{"compound": "C2H4(ads) on CO-precovered Ir(111) with a CO areal density of 3.9 × 10^14 cm⁻²", "system": "1.03 nm² of surface per periodic cell", "method": "optB88-vdW//rev-vdW-DF2", "remark": "the same calculation in rev-vdW-DF2 missed its lab check on clean surfaces", "adsorption energy (negative values indicate binding) [eV]": -1.14, "weakening of adsorption relative to the clean surface (positive if weaker) [eV]": 0.21}
{"compound": "RuCp2 adsorbed on aminated monoclinic HfO2(001), with 3.8 bridging NH2 and 3.8 bridging OH per nm²", "system": "non-dissociative adsorption, θ = 0.95 nm⁻²", "method": "RPA@PBEsol//r²SCAN+rVV10", "remark": "not checked against measurements; the surface is metastable, as it has a lower form", "E_ads (negative for stable adsorption) [eV]": -0.48}
{"compound": "HexSH adsorbed on α-cristobalite SiO2(101) with 2.4 OSiMe3 and 2.4 OH per nm²", "system": "coverage 0.61 per nm², intact", "method": "ωB97M-V//r²SCAN+rVV10", "remark": "not checked against measurements; one of several forms of this termination", "E_ads (negative for stable adsorption) [eV]": -0.69}
{"compound": "MeOH adsorbed on hydroxylated wurtzite ZnO(10-10), with 3.0 terminal OH, 3.0 bridging OH and 3.0 H2O per nm²", "system": "coverage 0.75 per nm², intact", "method": "r²SCAN+rVV10 in VASP", "remark": "not checked against measurements", "E_ads (negative for stable adsorption) [eV]": -0.73}
{"compound": "SiF4 on unpassivated, bare Pt(111)", "system": "non-dissociative adsorption, θ = 0.94 nm⁻²", "method": "vdW-DF2", "remark": "the same calculation in r2SCAN+rVV10 missed its lab check", "E_ads (negative for stable adsorption) [eV]": -0.24}
{"compound": "H2S adsorbed on clean tetragonal W2N(001) (β-Mo2N type)", "system": "non-dissociative adsorption, θ = 0.68 nm⁻²", "method": "vdW-DF2", "remark": "the same calculation in r2SCAN+rVV10 missed its lab check; the clean slab may have lower forms; the surface is metastable, as it has a lower form; at best metastable, as a reacted form is lower in r2SCAN+rVV10; a bond of the surface opens", "E_ads (negative for stable adsorption) [eV]": -0.64}
{"compound": "atomic H adsorbed on Si(100)-(2×1), with one NH2 and one H on each dimer, and every NH2 on the same side of the row", "system": "θ = 0.85 nm⁻²", "method": "RPBE-D3//r²SCAN+rVV10", "remark": "not checked against measurements; a self-trapped state could be lower; the gap nearly closes, so it's sensitive to the cell and method", "E_ads (negative for stable adsorption) [eV]": -1.47, "adsorption energy relative to ½ H2 [eV]": 0.82}
{"compound": "SiMe3(NHSiMe3) adsorbed on diamond(100)-(2×1), with one H on each dimer atom", "system": "non-dissociative adsorption, θ = 0.99 nm⁻²", "method": "rev-vdW-DF2//r²SCAN+rVV10", "remark": "not checked against measurements", "E_ads (negative for stable adsorption) [eV]": -0.50}